DFT results

LaMgAg4 (F-43m) by r2SCAN meta-GGA -> volume 21.2 Å³ per atom
Hf3Co4As4 (Pm) by r2SCAN meta-GGA -> states at the Fermi level 0.35 per eV per atom
HoYNBr3 (C2/m) by r²SCAN+rVV10 -> mean electron effective mass 1.40 electron masses
Ba3LaSb2O9 (P-3m1) by r2SCAN meta-GGA (remark: metallic, and in good metals electrons carry most of the heat) -> bulk over shear modulus 1.95, longitudinal sound speed 5.60 km/s, transverse sound speed 3.09 km/s, mean sound speed 3.44 km/s, Debye temperature 407 K, minimum lattice thermal conductivity 1.0 W/(m K)